{"formula": "hexagonal FeTi2N", "sg": "P63/mmc", "xc": "DFT-HSE06", "net moment [μB/atom]": 0.3}
{"formula": "Ca2Ag2MnNi7", "sg": "Pm", "xc": "optB86b-vdW", "net moment [μB/atom]": 0.3}
{"formula": "tetragonal Ni4Fe3Co", "sg": "P4/mmm", "xc": "AM05", "net moment [μB/atom]": 1.5}
{"formula": "Co2NiPd", "sg": "P21/m", "case": "on the lattice of Co2NiCu", "xc": "DFT-PBEsol", "net moment [μB/atom]": 1.1}
{"formula": "cubic CrInCs2Cl6", "sg": "Fm-3m", "case": "on the lattice of Cs2InCrBr6", "xc": "DFT (LDA)", "net moment [μB/atom]": 0.3}
{"formula": "orthorhombic Pt2CoMo", "sg": "Pmm2", "case": "spins up-down-up-down", "xc": "WC", "net moment [μB/atom]": 0.0}
{"formula": "tetragonal UNCl", "sg": "P4/nmm", "xc": "rVV10+SOC", "net moment [μB/atom]": 0.6}
{"formula": "tetragonal GdSb2", "sg": "P4/nmm", "xc": "DFT-PBEsol", "net moment [μB/atom]": 0.0}
{"formula": "BaFeS2O8", "sg": "P-3m1", "case": "+1.5% uniaxial strain along [0001]", "xc": "DFT-HSE06", "net moment [μB/atom]": 0.3}
{"formula": "rhombohedral AgMoCl6", "sg": "R-3", "case": "+1% uniaxial strain along [1-100]", "xc": "DFT-PBEsol", "net moment [μB/atom]": 0.1}
{"formula": "orthorhombic VClBr3", "sg": "Pmn21", "xc": "HSE06+D3(BJ)", "net moment [μB/atom]": 0.2}
{"formula": "Fe2NiAl3", "sg": "P4/mmm", "case": "on the lattice of Fe2IrAl3", "xc": "PBEsol+SOC", "net moment [μB/atom]": 0.2}
{"formula": "triclinic Ni5Au2Rh4", "sg": "P-1", "case": "on the lattice of Co2Rh4Ni5", "xc": "DFT-PBEsol", "remark": "doubtful", "net moment [μB/atom]": 0.1}
{"formula": "tetragonal CdPt2Fe", "sg": "P4/mmm", "xc": "DFT-r2SCAN", "net moment [μB/atom]": 1.0}
{"formula": "V3Te2Se2", "sg": "C2/m", "case": "spins alternating (010) planes", "xc": "TM", "net moment [μB/atom]": 0.0}
{"formula": "Mn3Pt", "sg": "Pm-3m", "case": "spins parallel", "xc": "DFT-r2SCAN", "remark": "doubtful", "net moment [μB/atom]": 3.1}
{"formula": "Fe6NiGe", "sg": "P4/mmm", "xc": "DFT-r2SCAN", "net moment [μB/atom]": 2.0}
{"formula": "Tl2NiSnTe4", "sg": "I-42m", "xc": "Hartree-Fock", "net moment [μB/atom]": 0.0}
{"formula": "Ti4FeCo3", "sg": "I4/mmm", "case": "I4/mmm order with 50% unlike pairs", "xc": "BEEF-vdW", "net moment [μB/atom]": 0.3}
{"formula": "tetragonal RhCoFe6", "sg": "P-4m2", "xc": "optPBE-vdW", "remark": "doubtful", "net moment [μB/atom]": 2.2}
{"formula": "monoclinic C2CuN2Se2", "sg": "C2/m", "case": "at 0.5 GPa", "xc": "DFT (LDA)", "remark": "doubtful", "net moment [μB/atom]": 0.0}
{"formula": "hexagonal LaCmBr3Cl3", "sg": "P-6", "case": "+1.5% uniaxial strain along [11-20]", "xc": "DFT-PBEsol", "net moment [μB/atom]": 0.9}
{"formula": "orthorhombic Ni3Co3FeMn", "sg": "Amm2", "xc": "rMS-RPBEl", "net moment [μB/atom]": 1.6}
{"formula": "trigonal In2MnMo3C2", "sg": "P3m1", "xc": "DFT-r2SCAN", "net moment [μB/atom]": 0.3}
{"formula": "hexagonal MnTe", "sg": "P63/mmc", "xc": "DFT-PBEsol", "remark": "not the ground state", "net moment [μB/atom]": 1.8}
{"formula": "B2 MnPd", "sg": "Pm-3m", "case": "+1.2% biaxial strain in the (001) plane", "xc": "OFR2", "remark": "not the ground state", "net moment [μB/atom]": 2.2}
{"formula": "monoclinic CoTi4O8", "sg": "C2/m", "xc": "DFT-r2SCAN", "net moment [μB/atom]": 0.1}
{"formula": "tetragonal NiCo2Lu", "sg": "P4/mmm", "xc": "PBEsol+SOC", "net moment [μB/atom]": 0.6}
{"formula": "orthorhombic Sn2Co2Cu", "sg": "Pmma", "xc": "mBEEF", "remark": "doubtful: the run may have ended in a false, metastable or unconverged electronic or spin state", "net moment [μB/atom]": 0.4}
{"formula": "triclinic C6H8Cl6Cu2N4", "sg": "P-1", "xc": "rVV10", "remark": "not the ground state", "net moment [μB/atom]": 0.1}
{"formula": "tetragonal MnCaO2", "sg": "P4/mmm", "xc": "DFT (LDA)", "remark": "not the ground state", "net moment [μB/atom]": 0.8}
{"formula": "orthorhombic NiFe7", "sg": "Cmmm", "case": "+3.6% biaxial strain in the (001) plane", "xc": "DFT-r2SCAN", "net moment [μB/atom]": 2.4}